* (101) surface of α-cristobalite SiO2 with 4.9 single Si-OH groups per nm², reaction O-H* + Hf(MeCp)2Me(OMe) → O-Hf(MeCp)2Me* + MeOH (Hf(MeCp)2Me(OMe) = methoxo(methyl)bis(methylcyclopentadienyl)hafnium), slab cell with a surface area of 1.63 nm²: r2SCAN+rVV10 dTS(H–O) of the bond formed in the reaction 1.31 Å, dTS(Hf–O) of the bond formed in the reaction 2.38 Å, dTS(O–H) of the bond cleaved in the reaction 1.11 Å, dTS(Hf–O) of the bond cleaved in the reaction 2.21 Å, lower bound on the imaginary frequency of the transition state 182 cm^-1, ZPE correction to ETS (reference: separated reactants) 0.03 eV
* amorphous Si3N4 with 4.3×10¹⁴ cm⁻² NH2 and 4.3×10¹⁴ cm⁻² NH, tetrakis(dimethylamido)hafnium adsorbed on a full inhibitor layer of pinacolborane (bound by HBpin + H* → BC6H12O2* + H2; 1.7 per nm²), 1.16 nm² supercell, gas pressure 10 Pa: transition-state theory on rev-vdW-DF2//r2SCAN+rVV10 (remark: not checked against measurements; one patch of a glass that a learned potential made; the slab has a lower form; with estimated vibrations) log10 of the equilibrium fractional coverage by the intact molecule at 250 °C, ignoring reactions -8.9
* bare (100) face of TiN, reaction RuCpEt(CO)2 → Ru(C5H5)(CO)2* + Et* (RuCpEt(CO)2 = dicarbonyl(cyclopentadienyl)(ethyl)ruthenium) at a full inhibitor layer of butanethiol (bound by BuSH → C4H9S* + ½ H2; 5.6 per nm²), 1.78 nm² supercell, gas pressure 10 Pa: transition-state theory on r2SCAN+rVV10 (remark: not checked against measurements; from a constrained structure, not a true saddle; its electronic state is in doubt; the final products' energy is unknown; the reference layer relaxed to a lower form; with estimated vibrations) log10 of the net rate per site in s⁻¹ at 150 °C, ignoring competing reactions -62.0, log10 of the net rate per site in s⁻¹ at 250 °C, ignoring competing reactions -50.2, log10 of the net rate per site in s⁻¹ at 350 °C, ignoring competing reactions -42.2
* clean (111) facet of Cu, reaction [C3H2N2]H* + HfCl4 → [C3H2N2]HfCl3* + HCl at a full inhibitor layer of imidazole (bound by imidazole → C3H3N2* + ½ H2; 6.1 per nm²), less one molecule per cell,, 1.48 nm² supercell, gas pressure 10 Pa: transition-state theory on optB88-vdW//r2SCAN+rVV10 (remark: not checked against measurements; with estimated vibrations) log10 of the net rate per site in s⁻¹ at 150 °C, ignoring competing reactions -10.6, log10 of the net rate per site in s⁻¹ at 250 °C, ignoring competing reactions -8.6, log10 of the net rate per site in s⁻¹ at 350 °C, ignoring competing reactions -7.2
* amorphous HfO2 with 6.7 OH/nm², reaction O-H* + Hf(OiPr)4 → O-Hf(OiPr)3* + iPrOH (Hf(OiPr)4 = tetraisopropoxohafnium) at a full inhibitor layer of bis(dimethylamino)dimethylsilane (bound by SiMe2(NMe2)2 + H* → SiC4H12N* + C2H7N; 1.7 per nm²), slab cell with a surface area of 1.19 nm²: ωB97M-V//r2SCAN+rVV10 (remark: not checked against measurements; a surface atom is drawn up, over an unknown barrier; one patch of a glass that a learned potential made; the top may be a constrained point on the way into the layer) transition-state level, with the zero of energy at the separated reactants 0.23 eV, transition-state destabilization by the inhibitor (positive if raised), inhibited minus uninhibited surface at their respective best sites 2.97 eV
* clean (0001) facet of Ru, reaction Co(iPr-amd)2 → Co(iPr-amd)* + iPr-amd* (Co(iPr-amd)2 = bis(N,N'-diisopropylacetamidinato)cobalt), slab cell with a surface area of 1.57 nm²: optB88-vdW//r2SCAN+rVV10 (remark: r2SCAN+rVV10 missed its lab check on barriers; a higher saddle may lie on the way; crowded by its periodic images) transition-state level, with the zero of energy at the separated reactants -3.61 eV
* bare W(110), reaction MoO2Br2 → MoO2Br* + Br*, 1.13 nm² cell, gas at 10 Pa: transition-state theory on optB88-vdW//r2SCAN+rVV10 (remark: r2SCAN+rVV10 missed its lab check on sticking probabilities; a higher saddle may lie on the way; a lower, reacted state exists; the saddle may be that of another motion) log10[k(250 °C)/s⁻¹] for the adsorbed precursor state reacting 12.5, base-10 logarithm of the reverse rate coefficient in s⁻¹ at 250 °C 11.5, base-10 logarithm of the per-site forward rate in s⁻¹ at 250 °C, assuming no reverse reaction 4.1
* amorphous WO3 with 4.1 OH per nm² (a model of tungsten's native oxide), carrying the product of MoO2(acac)2 → MoO2(acac)* + acac*, reaction MoO2(acac)* + H2 → MoHO2* + Hacac, 1.46 nm² cell: HSE06-D3(BJ)//r2SCAN+rVV10 (remark: not checked against measurements; one patch of a glass that a learned potential made; the precursor's own reaction is doubtful) activation energy Ea referenced to the adsorbed state 1.08 eV, transition-state level, with the zero of energy at the separated reactants 0.99 eV, energy of the adsorbed products relative to the separated reactants 0.76 eV
* Si(100)-(2×1), with one H on each dimer atom, carrying the product of MoOCl4 → MoOCl3* + Cl* (opening one of the surface's Si-Si bonds), H2 adsorbed, 1.18 nm² cell: r2SCAN+rVV10 (remark: the precursor's own reaction is doubtful) dipole moment change per cell upon adsorption (positive end outward = positive) 0.00 e Å, ZPE correction to E_ads 0.04 eV, harmonic-limit adsorption entropy at 250 °C, 1 bar -70 J/(mol K)
* Cu2O(100) with 5.6 bridging OH per nm² (a model of copper's native oxide), reaction Ru(EtCp)2 → C14H17Ru* + H* (by C-H scission, and then H2O leaves to the gas; Ru(EtCp)2 = bis(ethylcyclopentadienyl)ruthenium) at a full inhibitor layer of 3-hexyne (bound by hexyne + H* → C6H11*; 2.8 per nm²), 1.43 nm² cell, gas at 10 Pa: transition-state theory on rev-vdW-DF2//r2SCAN+rVV10 (remark: not checked against measurements; from a constrained structure, not a true saddle; the highest top is that of the by-product's leaving; with estimated vibrations) log10 of the net rate per site in s⁻¹ at 150 °C, ignoring competing reactions -22.0, log10 of the net rate per site in s⁻¹ at 250 °C, ignoring competing reactions -17.9, log10 of the net rate per site in s⁻¹ at 350 °C, ignoring competing reactions -15.0
* bare Mo(110), tricarbonyl(trimethylenemethane)ruthenium adsorbed on a full inhibitor layer of acetic acid (bound by AcOH → C2H3O* + O* + ½ H2; 3.9 per nm²), less one molecule per cell,, 1.54 nm² cell, gas at 10 Pa: transition-state theory on optB88-vdW//r2SCAN+rVV10 (remark: not checked against measurements; it binds more strongly between the inhibitors; rates may be too high at low temperature; with estimated vibrations) log10 of the equilibrium fractional coverage by the intact molecule at 250 °C, ignoring reactions -9.2